{"compound": "4H-SiC", "system": "Nb atom occupying a C lattice site (Nb_C), polytype 4H, C k-site, charge state +2, 1 unpaired e⁻, Nb relaxed off-site, carrier scattering excluded, direction-averaged", "method": "PBEsol (partly with r²SCAN force constants) + T-matrix and Boltzmann transport", "remark": "the same calculation in r2SCAN missed its lab check on dopants that give free carriers; the defect's scattering is probably a little low; leaves out scattering by the defect's spin or reorientation; from a small supercell, whose images affect the defect strongly", "threshold defect concentration (10% decrease in lattice thermal conductivity κ_lat, 300 K) [cm^-3]": 1.1e+18, "threshold defect concentration (50% decrease in lattice thermal conductivity κ_lat, 300 K) [cm^-3]": 2.3e+19}